formula  case  theory  remark  quadrupole coupling C_Q of ⁶⁷Zn [MHz]  field-gradient asymmetry η
a-InGaZnO4 cooled at a rate of 3 × 10¹² K/s  Zn atom (bonded to 4 O; 1.80 Å from the defect) at an O vacancy (charge +2; the missing O was bonded to 1 In, 1 Ga and 2 Zn; nearest metals Zn at 1.8 Å, Zn at 1.8 Å, Ga at 2.7 Å, In at 3.0 Å and Zn at 3.0 Å)  r2SCAN  such values missed their lab check; a learned potential made the glass; includes a lasting rearrangement of the glass  15.7  0.13